First-principles data

- ordered AlTe0.5S0.5 (C2/m): LDA mean electron mass 0.78 m_e
- SnS2 (Pnnm): r2SCAN lowest optical phonon at the zone centre (negative if imaginary) -133.4 cm⁻¹
- Sc2ZrNbGe2 (P-4m2): MACE-MPA-0 (machine-learned potential) energy of formation -0.7 eV/atom
- CaO2 (Immm): r2SCAN lattice constant a 4.008 Å, lattice constant b 4.185 Å, lattice constant c 4.581 Å, density 3.115 g/cm³, mean distance to the nearest neighbour 1.805 Å, shortest distance from Ca to another atom 2.410 Å; vs lab value: CaO2 (I4/mmm): density = 3.23 g/cm³
- ordered NbAs0.75P0.25 (C2): r2SCAN transverse speed of sound in a polycrystal 3.656 km/s, elastic Debye temperature 469.1 K
- Ti2S3 (C2/m), on the lattice of Sc2S3: PBEsol+DMFT largest lasting moment of a d shell in the paramagnet 0.725 μB, largest instantaneous moment of a d shell 1.622 μB, mass enhancement of the quasiparticles 1.602
- Nb5Fe (Cmmm): MACE-MPA-0 (machine-learned potential) bulk modulus 194 GPa
- BaCF (C2/m), +2.4% equibiaxial strain in (001): HSE06 theoretical smallest direct gap 4.682 eV
- Ca3Y2ScPt6 (C2): BEEF-vdW density of states within about 0.4 eV of the Fermi level 0.502 states/eV per atom, energy of mixing from CaYPt2 and CaScPt2 in the Amm2 structure 2.761 meV/atom
- Sc3Pb2 (R-3m): r2SCAN-L density of states within about 0.2 eV of the Fermi level 1.263 states/eV per atom
- GaSe (Pnnm): HSE06 theoretical smallest direct gap 2.329 eV; vs lab value: GaSe (phase not stated): smallest direct gap = 2.02 eV (single crystal, 298 K)
- Ba2SrRuS6 (R-3): r2SCAN (remark: not the ground state) net moment 0.4 μB/atom
- TaNi5 (P-62m): PBEsol volume 11 Å³/atom
- ErAuCu4 (F-43m): PBEsol net moment 0.4 μB/atom
- MnFe2Ni (I4/mmm): PBEsol (remark: doubtful; without LO-TO splitting) top optical phonon 279 cm-1
- ZnPd5As (P4/mmm): HSE06 lowest optical phonon at the zone centre (negative if imaginary) 82.38 cm⁻¹